At the r2SCAN+rVV10 shifted to the HSE06 gap level, C₂₄H₂₀N₂O₁₀ (space group P1) shows a photon energy at which the direct absorption coefficient reaches 1 μm⁻¹ of 3.39 eV, a calculated absorption onset energy minus bandgap of 0.12 eV, a photon energy at which the direct absorption coefficient reaches 10 μm⁻¹ of 3.94 eV, an α_dir(589 nm) of 0.00 per μm and a maximum theoretical PV efficiency for a 0.5-micrometer-thick absorber (direct absorption only) of 2.0 %.